Task: estimate the r2SCAN+rVV10 result for InSb3Se3Te3 (space group #6) (remark: without LO-TO splitting).
Answer: highest phonon wavenumber at q = 0 (without LO–TO splitting) 192 cm^-1

Task: estimate the MACE-MPA-0 (machine-learned potential) result for TiRuW2N4 (space group Pmm2) (remark: without LO-TO splitting).
Answer: highest phonon wavenumber at q = 0 (without LO–TO splitting) 552 cm^-1

Q: What does MACE-MPA-0 (machine-learned potential) give for HfNbSi2C4 (space group #156) (-1.5% biaxial strain parallel to (0001)) (remark: without LO-TO splitting)?
A: The highest phonon wavenumber at q = 0 (without LO–TO splitting) is 686 cm^-1.

Q: What does GGA-PBEsol give for CaBr2 (space group Fm-3m) (remark: without LO-TO splitting)?
A: The highest phonon wavenumber at q = 0 (without LO–TO splitting) is 128 cm^-1.

Q: What does MACE-MPA-0 (machine-learned potential) give for Cu2ZnHfSe4 (space group #121) (remark: without LO-TO splitting)?
A: The highest phonon wavenumber at q = 0 (without LO–TO splitting) is 226 cm^-1.

Q: What does PET-OMat-S (machine-learned potential) give for BeCd2Zn2Te5 (space group #160) (remark: without LO-TO splitting)?
A: The highest phonon wavenumber at q = 0 (without LO–TO splitting) is 462 cm^-1.

Q: What does MACE-MPA-0 (machine-learned potential) give for Sr2CaPbTe4 (space group #10) (ε = +1.5% along [001], all other strain components zero) (remark: without LO-TO splitting)?
A: The highest phonon wavenumber at q = 0 (without LO–TO splitting) is 161 cm^-1.

Q: What does HSE give for PdAl (space group #59) (remark: doubtful: it relaxed to a cell whose proportions differ from the given one's by over 8%; without LO-TO splitting)?
A: The highest phonon wavenumber at q = 0 (without LO–TO splitting) is 311 cm^-1.